DFT results

* InMgLiO$_3$ (space group Imm2, No. 44): r2SCAN+rVV10 modulus of rigidity (G) 91 GPa, Young modulus 224 GPa